amorphous InGaZnO4 (a-InGaZnO4), Zn atom (neighbours O at 1.91, 1.99, 2.04 and 2.13 Å; nearest metal Ga at 2.91 Å; 2.12 Å from the defect) at an O vacancy (charge +2; the missing O was bonded to 2 In and 2 Zn; nearest metals Zn at 2.1 Å, In at 2.3 Å, In at 2.4 Å, Zn at 2.6 Å and Ga at 3.2 Å)
functional: HSE06 on r²SCAN geometries
remark: such values missed their lab check; a learned potential made the glass; the sign means little, as η is near 1
⁶⁷Zn quadrupole coupling constant (C_Q): 25.1 MHz
asymmetry parameter η of the electric field gradient tensor: 0.96